Computed values

| Formula | Space group | System | Functional | Remark | Result |
|---|---|---|---|---|---|
| a free-standing (011) film of 8 cation layers cut from polar orthorhombic (Pca21) Hf0.5Zr0.5O2 | - | polar axis c, Hf and Zr in alternate planes, with 1 × (OH⁻ added on the positive face and H⁺ added on the negative face) per 37 Å² cell | HSE06 on r2SCAN+rVV10 geometries | not checked against measurements | surface energy γ (mean of both faces, relative to the crystal and free H2O at 0 K) 1.08 J m-2; E − E_ref (ref.: bulk monoclinic P21/c with isolated H₂O at 0 K) 382.1 meV per cation; polymorph energy of the bulk from which the slab was cut, measured from the monoclinic (P21/c) bulk 66.5 meV per cation |
| PdAl | P213 | (201) surface, outer planes as cut: Pd/Pd/Pd/Al at depths of 0.0/0.4/0.6/0.8 Å | RPBE//rev-vdW-DF2 | not checked against measurements | surface energy γ (at mid-range chemical potentials) 1.57 J m-2 |
| VSi2 | P6222 | (11-22) surface, outer planes as cut: VSi2/VSi2/VSi/Si at depths of 0.0/0.3/0.6/0.7 Å | optB88-vdW//rev-vdW-DF2 | not checked against measurements | surface energy γ 2.15 J m-2 |
| a free-standing (001) film of 5 cation layers cut from monoclinic (P21/c) ZrO2 | - | bare | HSE06 on r2SCAN+rVV10 geometries | not checked against measurements | surface energy γ (mean of both faces) 1.47 J m-2; ΔE_tot w.r.t. the bulk P21/c phase 492.9 meV per cation; unsigned vacuum potential jump ΔV_vac between opposite faces 0.01 eV |
| freestanding (100)-oriented HfO₂ thin film 6 cation layers thick, cut from the ferroelectric orthorhombic Pca2_1 phase | - | polar c axis, +1.5% in-plane biaxial strain, unpassivated | r2SCAN+rVV10 | not checked against measurements; it may have no barrier to the lower form; only metastable | surface energy γ (mean of both faces, relative to the equally strained crystal) 1.97 J m-2; E_rel (ref. bulk m-phase, P21/c, at zero strain) 598.3 meV per cation; excess energy over the most stable geometry identified for the same slab 49 meV per cation; unsigned vacuum potential jump ΔV_vac between opposite faces 0.00 eV |
| Rh | Fm-3m | (401) surface, unreconstructed, vicinal to (100) | DFT (PBEsol) | not checked against measurements | surface energy γ 3.02 J m-2 |
| free-standing wurtzite (P6_3mc) AlN(11-20) slab with 10 cation layers | - | under +2% biaxial strain, clean surfaces | r2SCAN+rVV10 | not checked against measurements | surface energy γ (mean of both faces, relative to the equally strained crystal) 2.59 J m-2; energy relative to the bulk wurtzite (P63mc) phase without strain 471.3 meV per cation; energy of the equally strained crystal that it was cut from relative to the bulk wurtzite (P63mc) phase without strain 22.2 meV per cation; unsigned vacuum potential jump ΔV_vac between opposite faces 0.00 eV |
| TiN | Fm-3m, cubic | (553) slab, unreconstructed, vicinal to N-terminated (111), most stable step-edge termination (PBEsol, mid-range chemical potentials), lowest-coordinated atom 3-fold N, deficit of 0.67 N atoms per period relative to bulk plus terraces | LDA on rescaled PBEsol geometries | not checked against measurements | surface energy γ (chemical potentials midway between the pure elements' limits) 3.77 J m-2 |
| TaSi₂ | P6₄22, hexagonal | (10-12) slab, outer planes as cut: TaSi/Si/Si/Si at depths of 0.0/0.4/0.8/0.9 Å | RPBE//rev-vdW-DF2 | not checked against measurements | surface energy γ (at mid-range chemical potentials) 2.33 J m-2 |
| NiSi | Pnma, orthorhombic | (102) slab, outer planes as cut: Ni/Si/Ni/Si2 at depths of 0.0/0.5/0.6/0.9 Å, axes: 5.2 × 3.4 × 5.6 Å | optB88-vdW//rev-vdW-DF2 | not checked against measurements | surface energy γ 1.96 J m-2 |
| a free-standing (100) film of 6 cation layers cut from α-PbO2-type (Pbcn) SnO2 | - | indexed on a 4.7 × 5.7 × 5.2 Å cell, with 2 HF taken up on each face per 30 Å² cell | r2SCAN+rVV10 | not checked against measurements | surface energy γ (mean of both faces, relative to the crystal and free HF at 0 K) -0.57 J m-2; E − E(bulk P42/mnm rutile + free HF) at 0 K -136.7 meV per cation; E_rel of the parent bulk (ref. bulk rutile, P42/mnm) 41.3 meV per cation; [E(slab + n HF) − E(bare slab) − n E(HF)]/n -2.543 eV |
| free-standing brookite TiO₂(001) slab with 6 cation layers | - | indices based on a 9.2 × 5.4 × 5.1 Å unit cell, F substituted for 2 O per 50 Å² on each face, 2 F per O removed | PBEsol on r2SCAN+rVV10 geometries | not checked against measurements | surface energy γ (mean of both faces, relative to the crystal and free HF and H2O at 0 K) -0.08 J m-2; substitution energy per O replaced with 2 F, relative to the clean slab, with HF as reactant and H₂O as by-product (negative if exothermic) -1.734 eV; unsigned vacuum potential jump ΔV_vac between opposite faces 0.22 eV |
| a free-standing (10-10) film of 6 cation layers cut from wurtzite (P63mc) ZnO | - | 2×1 cell, with 2 HCl taken up on each face per 34 Å² cell | r2SCAN+rVV10 | not checked against measurements | surface energy γ (mean of both faces, relative to the crystal and free HCl at 0 K) -0.66 J m-2; ΔE vs. bulk WZ (P63mc) + free HCl at 0 K -114.9 meV per cation; [E(slab + n HCl) − E(bare slab) − n E(HCl)]/n -2.045 eV |
| NbSi₂ | P6₄22, hexagonal | (11-21) slab, outer planes as cut: NbSi2/Si/NbSi/Si at depths of 0.0/0.3/0.4/1.8 Å | rev-vdW-DF2 | not checked against measurements | surface energy γ 2.69 J m-2 |
| free-standing (01-11) film of 6 cation layers cut from hexagonal (P-3m1) La2O3 | - | 2×1 slab with HCl adsorbed on both sides, 3 per 55 Å² on each, indexed to a 3.9 × 3.9 × 6.1 Å cell | r2SCAN+rVV10 | not checked against measurements | surface energy γ (mean of both faces, relative to the crystal and free HCl at 0 K) -0.83 J m-2; energy relative to the bulk hexagonal (P-3m1) phase and free HCl at 0 K -236.5 meV per cation; [E(slab + n HCl) − E(bare slab) − n E(HCl)]/n -2.007 eV |
| RuAl | Pm-3m | (5 4 -1) surface, unreconstructed, vicinal to (110) | RPBE on rescaled PBEsol geometries | not checked against measurements | surface energy γ 2.22 J m-2 |
| unsupported orthorhombic GeO₂(110) film (α-PbO₂ type, Pbcn, 5 cation layers) | - | clean slab, indexed to a 4.3 × 5.3 × 4.8 Å bulk cell | PBEsol on r2SCAN+rVV10 geometries | not checked against measurements | surface energy γ (mean of both faces) 1.30 J m-2; relative energy E_rel (bulk P42/mnm rutile = 0) 362.7 meV per cation; E_rel of the parent bulk (ref. bulk rutile, P42/mnm) 98.0 meV per cation; unsigned vacuum potential jump ΔV_vac between opposite faces 0.01 eV |
| CoSi2 | Fm-3m | (100) surface, outer planes as cut: Co/Si2/Co/Si2 at depths of 0.0/1.3/2.7/4.0 Å | r2SCAN+rVV10//rev-vdW-DF2 | not checked against measurements | surface energy γ (at mid-range chemical potentials) 3.39 J m-2 |
| HfSi | Pnma, orthorhombic | (110) slab, outer planes as cut: Hf/Si/Si/Hf at depths of 0.0/0.4/0.7/1.2 Å, axes: 6.9 × 3.8 × 5.2 Å | r2SCAN+rVV10//rev-vdW-DF2 | not checked against measurements | surface energy γ 2.14 J m-2 |
| isolated MgO(110) slab of 10 cation planes built from the B1 (Fm-3m) phase | - | cell: 2×2, cell area: 50 Å², HF uptake: 5 per face per cell | LDA on r2SCAN+rVV10 geometries | not checked against measurements | surface energy γ (mean of both faces, relative to the crystal and free HF at 0 K) -1.92 J m-2; energy relative to the bulk rock salt (Fm-3m) phase and free HF at 0 K -296.7 meV per cation; [E(slab + n HF) − E(bare slab) − n E(HF)]/n -2.766 eV |
| ScSi | Cmcm, orthorhombic | (130) slab, outer planes as cut: Sc/Sc/Si/Si at depths of 0.0/0.4/0.8/2.1 Å, axes: 4.0 × 9.9 × 3.7 Å | r2SCAN+rVV10//rev-vdW-DF2 | not checked against measurements | surface energy γ (at mid-range chemical potentials) 2.16 J m-2 |
| NiAl | Pm-3m | (6 -1 1) surface, unreconstructed, vicinal to Al-ended (100), third lowest-energy edge termination in PBEsol at midway chemical potentials, whose least coordinated atom is Al with 4 neighbours, with 1 more Al atom per period than the crystal and its terraces would have | LDA on rescaled PBEsol geometries | not checked against measurements | surface energy γ (chemical potentials midway between the pure elements' limits) 2.58 J m-2 |
| isolated slab of 2 cation layers cleaved from bulk α-Al₂O₃ (corundum, R-3c) along the (11-20) plane | - | clean slab, indexed to a 4.8 × 4.8 × 13.0 Å bulk cell | PBEsol on r2SCAN+rVV10 geometries | not checked against measurements; it may have no barrier to the lower form; only metastable | surface energy γ (mean of both faces) 2.05 J m-2; energy relative to the bulk α (corundum, R-3c) phase 1139.2 meV per cation; unsigned vacuum potential jump ΔV_vac between opposite faces 0.00 eV |
| VAl₃ | I4/mmm, tetragonal | (211) slab, outer planes as cut: V/Al/Al/Al at depths of 0.0/0.4/0.8/1.2 Å, axes: 3.8 × 3.8 × 8.3 Å | optB88-vdW//rev-vdW-DF2 | not checked against measurements | surface energy γ (at mid-range chemical potentials) 2.28 J m-2 |
| a free-standing (110) film of 16 cation layers cut from rock salt (Fm-3m) GaN | - | bare | one-shot HSE06 on r2SCAN+rVV10 orbitals and geometries | not checked against measurements | surface energy γ (mean of both faces) 0.46 J m-2; energy relative to bulk wurtzite (P63mc) 1017.1 meV per cation; energy of the crystal that it was cut from relative to the bulk wurtzite (P63mc) phase 971.7 meV per cation |
| unsupported slab model of β-Ga₂O₃(100) built from 6 cation layers of the C2/m crystal | - | indexed on a 12.2 × 3.0 × 5.8 Å cell, 2×1 cell, with 2 × (O replaced by NH) on each face per 35 Å² cell | r2SCAN on r2SCAN+rVV10 geometries | not checked against measurements | surface energy γ (mean of both faces, relative to the crystal and free NH3 and H2O at 0 K) 1.06 J m-2; energy relative to the bulk β (C2/m) phase and free NH3 and H2O at 0 K 195.8 meV per cation; reaction energy ΔE per replacement of O with NH on the pristine film, consuming NH₃ and releasing H₂O (negative if favourable) 0.431 eV |